DFT results

- ZrSnSe4 (I-4), Sb substituting for Sn, 1 in 5: GGA-PBEsol (remark: doubtful: the moment doesn't fit the electron count, so bands are partly filled on this k-mesh) theoretical largest energy gap near the Fermi level 0.520 eV, theoretical electronic gap between occupied and empty levels 0.000 eV
- Zr<sub>4</sub>TaC<sub>4</sub> (I4/m), (100) slab, 10.9 Å thick film: GGA-PBEsol γ<sub>surf</sub> 2.49 J/m²
- Ti2As (P31m): optB86b-vdW DOS within ~0.4 eV of E<sub>F</sub> 0.998 states/eV per atom
- Rh<sub>2</sub>Pd<sub>13</sub> (P-1), (001) slab, 7.6 Å thick film: r²SCAN (remark: doubtful) total magnetic moment per atom 0.58 μ_B/atom
- Ir<sub>4</sub>Co, thin film exposing the (0001) face, around 11 Å thick, {111} surface in the parent cubic setting: LDA DOS within ~0.2 eV of E<sub>F</sub> 1.309 states/eV per atom, near-E<sub>F</sub> spin polarization -7.06 %, max. atomic spin moment m<sub>s</sub> 1.336 μB
- VPd (P4/nmm), (001) surface, 11.9 Å film: GGA-PBEsol (remark: doubtful) DOS within ~0.2 eV of E<sub>F</sub> 1.255 states/eV per atom
- Zr4O4TeS3 (I4mm): r2SCAN+D3(BJ) (remark: doubtful) m<sub>e</sub>* 0.43 mₑ
- Rh<sub>2</sub>WO<sub>6</sub> (P4<sub>2</sub>/mnm): r2SCAN+SOC (remark: doubtful: the gap is so narrow that the bands may be crossed or inverted) theoretical lowest direct band-gap energy E<sub>dir</sub> 0.102 eV
- ScU<sub>3</sub>Co<sub>6</sub>Ge<sub>2</sub> (P3m1): SevenNet-0 (machine-learned potential) formation enthalpy -0.43 eV/atom
- TaNb<sub>15</sub>C<sub>8</sub> (Cm): r²SCAN DOS within ~0.4 eV of E<sub>F</sub> 0.363 states/eV per atom
- Rb<sub>2</sub>NiBr<sub>5</sub> (I4mm), (100) slab, 18.6 Å thick film: r2SCAN+rVV10 (remark: doubtful: it includes the strain energy of another functional's geometry) γ<sub>surf</sub> 0.20 J/m²
- triuranium octoxide (Cmmm), (100) slab, 10.4 Å thick film: HSE max. atomic spin moment m<sub>s</sub> 0.840 μB
- Zr<sub>3</sub>Ta<sub>2</sub>WC<sub>6</sub> (P1), Si replacing C (Si<sub>C</sub>) (next to 2 Ta, 1 W and 3 Zr), 1 out of 18: HSE DOS within ~0.4 eV of E<sub>F</sub> 0.226 states/eV per atom
- YInGaN<sub>3</sub>, thin film exposing the (100) face, approximately 11 Å thick, indexed in the ordered unit cell, with Sb on the outermost N sites: AM05 ionization potential (IP) 4.03 eV
- La<sub>2</sub>InBi<sub>5</sub> (Cmmm), Sn replacing In (Sn<sub>In</sub>), 1 out of 4: r²SCAN cell length a 9.731 Å, b-axis length 9.926 Å, c-axis lattice parameter 5.108 Å, mean dopant–neighbour distance over the 12 closest atoms 3.518 Å, volume change per atom 0.018 %
- BeCd<sub>2</sub>ZnS<sub>4</sub> (R3m), (11-20) slab, 3.8 Å thick film: r²SCAN γ<sub>surf</sub> 0.28 J/m²
- CoAuAgSn<sub>2</sub> (P3m1), (11-20) slab, 6.5 Å thick film: HSE03 theoretical electronic band gap 0.00 eV
- Bi3Te2S (P-3m1), Au substituting for Bi (next to 3 S), 1 in 18: HSE theoretical largest energy gap near the Fermi level 0.346 eV, theoretical electronic gap between occupied and empty levels 0.000 eV
- Sr<sub>2</sub>TaTiNi<sub>2</sub>As<sub>4</sub> (C222): GGA-PBEsol speed of sound (longitudinal, polycrystalline) 4.109 km/s, v<sub>t</sub> (polycrystal) 2.099 km/s, Debye temperature Θ<sub>D</sub> from the average sound velocity 258.8 K
- gallium tantalate (I4<sub>1</sub>md): HSE theoretical lowest direct band-gap energy E<sub>dir</sub> 4.072 eV, reciprocal of the direction-averaged inverse hole effective mass 1.853 mₑ
- RuNi<sub>3</sub>Cu<sub>2</sub> (P3m1), (11-20) slab, 3.8 Å thick film: HSE (remark: doubtful) work function 4.16 eV
- Al<sub>3</sub>PAs<sub>2</sub> (P6<sub>3</sub>mc), Se replacing As (Se<sub>As</sub>) (site 1 of 2), 1 out of 16: HSE (remark: doubtful: it includes the strain energy of another functional's geometry) energy of substitution 0.82 eV
- HfWSi (Pnma), Sn replacing Si (Sn<sub>Si</sub>), 1 out of 8: LDA DOS within ~0.4 eV of E<sub>F</sub> 0.416 states/eV per atom
- YSi<sub>3</sub> (I4/mmm), As replacing Si (As<sub>Si</sub>) (site 2 of 2), 1 out of 24: HSE (remark: doubtful: it includes the strain energy of another functional's geometry) energy of substitution -0.04 eV